Calculated properties

formula	system	method	remark	result
α-cristobalite SiO$_{2}$(101) surface with 4.9 single silanol groups per nm²	band of the Si-O stretch of OH bonded to Hf and Si (mixed with the torsion of OH bonded to Si; 2 modes per cell) at the reacting site before the step Hf-O-H* + Zr(NMe2)4 → Hf-O-Zr(NMe2)3* + HNMe2 (earlier: HfCl4 binds at O-H and loses Cl as HCl, then H2O replaces the grafted group's Cl with OH, releasing HCl (three times)), lateral cell size 1.6 nm²	rev-vdW-DF2	such values missed their lab check in r2SCAN+rVV10	harmonic vibrational frequency (intensity-weighted average) 821 1/cm
hydroxylated α-Al$_{2}$O$_{3}$(0001) surface with 15.3 bridging OH groups per nm²	band of the umbrella of CH3 bonded to Al (2 modes per cell) at the reacting site after the step O-SiMe3* + AlMe3 → O-AlMe2* + SiMe4 (earlier: SiMe3(NMe2) binds at O-H and loses NMe2 as HNMe2), lateral cell size 1.4 nm²	r²SCAN+rVV10	such values missed their lab check in r2SCAN+rVV10; the product may have lower forms	harmonic vibrational frequency (intensity-weighted average) 1214 1/cm; harmonic wavenumber after deuteration (H → D) 948 1/cm
zinc-blende Si$_{0.5}$Ge$_{0.5}$	defect pair of an O interstitial and a F interstitial, an ordered alloy, charge +1, Cs symmetry, local vibrational mode: the 5th highest of 5, in a phonon gap	DFT (r2SCAN)	its lab check passed, but had no case like this	vibrational frequency in the harmonic approximation 271 1/cm; harmonic vibrational frequency with ¹⁸O substituted for ¹⁶O at the defect O atom 267 1/cm; harmonic frequency with one ²⁸Si atom 1.61 Å from the defect's O replaced by ³⁰Si 269 1/cm
MgO	defect pair of a B-on-Mg substitution and an Al-on-Mg substitution, charge +1, Cs symmetry, local vibrational mode: the 3rd highest of 3	PBEsol at r²SCAN's lattice	its lab check passed, but had no case like this	vibrational frequency in the harmonic approximation 794 1/cm
bare Rh(111)	band of the symmetric Rh-C stretch of CH bonded to two C and Rh (mixed with the skeletal bend at CH bonded to two C and Rh; 2 modes per cell) at the reacting site after the step RuCp2 → Ru(C5H5)* + C5H5*, 1.0 nm² cell	rev-vdW-DF2	such values missed their lab check in r2SCAN+rVV10; the product may have lower forms	harmonic vibrational frequency (intensity-weighted average) 360 1/cm
GaAs	defect pair of a Si-on-As substitution and a N-on-As substitution, charge -1, Cs symmetry, local vibrational mode: the highest of 6	RPBE at r²SCAN's lattice	-	harmonic frequency calculated in the 64-atom host supercell with one k-point 463 1/cm
β-Si$_{3}$N$_{4}$(10-10) with surface densities of 4.5 nm⁻² for NH$_{2}$ and 4.5 nm⁻² for NH	band of the wag of NH2 bonded to Si (mixed with the motion of the slab's own bonds; 6 modes per cell) at the reacting site before the step N-H* + HfCl4 → N-HfCl3* + HCl, lateral cell size 1.3 nm²	rev-vdW-DF2	such values missed their lab check in r2SCAN+rVV10; less sure, as it couples to atoms that were held	harmonic vibrational frequency (intensity-weighted average) 695 1/cm
clean (110) surface of molybdenum	band of the antisymmetric deformation of CH3 bonded to C (one mode per cell) at the reacting site before the step Et* → CH2=CH2* + H* (earlier: Et is adsorbed alone), lateral cell size 1.1 nm²	r²SCAN+rVV10	such values missed their lab check in r2SCAN+rVV10	vibrational frequency in the harmonic approximation 1343 1/cm; harmonic wavenumber after deuteration (H → D) 959 1/cm